Simulation summary

| compound | theory | remark | result |
|---|---|---|---|
| the reaction CH3N(C)CH3* + O* → CH3N(C)CH2* + OH* on Ru(0001) | rev-vdW-DF2 | - | carbon-hydrogen distance in the activated complex (bond being broken) 1.60 Å; transition-state H–O distance for the bond being formed 1.09 Å; magnitude of the TS imaginary frequency with the slab atoms held fixed 693 cm^-1; net QTAIM charge on the adsorbate in the transition state -0.89 e; zero-point vibrational energy correction to the forward reaction barrier -0.15 eV |
| the reaction C2H6* → C2H5* + H* on Mo(111) | rev-vdW-DF2 | - | carbon-hydrogen distance in the activated complex (bond being broken) 1.49 Å; magnitude of the TS imaginary frequency with the slab atoms held fixed 823 cm^-1; net QTAIM charge on the adsorbate in the transition state -0.29 e; zero-point vibrational energy correction to the forward reaction barrier -0.17 eV |
| reaction Ir(CH2CHCHCH2)(Cp)* → Ir(CH2CHCCH2)(Cp)* + H* on Ir(211) | rev-vdW-DF2 | the barrier may be far too high, as the path may not begin at the reactant's lowest pose | carbon-hydrogen distance in the activated complex (bond being broken) 1.55 Å; magnitude of the TS imaginary frequency with the slab atoms held fixed 768 cm^-1; net QTAIM charge on the adsorbate in the transition state -0.07 e; zero-point vibrational energy correction to the forward reaction barrier -0.15 eV |